formula; space group; method; remark; mixing energy relative to YCu₄Al₂ and YCu₄Ga₂ in the I4/mmm structure [meV atom⁻¹]
tetragonal YCu₄AlGa; I4̄m2; MS2; doubtful: it includes the strain energy of another functional's geometry; -3.614